DFT results

Calculations on the F_N–Fe_Ga pair in gallium mononitride (charge +2, spin 5/2, about Cs symmetry, nucleus: Ga with 4 N at 1.94 to 1.95 Å, 3.23 Å from the atom with the most spin) with PBEsol on HSE06 geometries (remark: the isotropic part lacks core polarization) yield an A_iso(⁶⁹Ga) of 10.6 MHz and an axial hyperfine coupling constant b of ⁶⁹Ga (with A∥ = a + 2b) of 1.98 MHz.